DFT results

F at the Σ5 (310)[001] symmetric tilt grain boundary in fcc Cu, one solute atom per 0.81 nm²
functional: RPBE
remark: the same calculation in r2SCAN missed its lab check
solute binding energy at the most stable site relative to a substitutional site in bulk Cu, negative if bound: -0.94 eV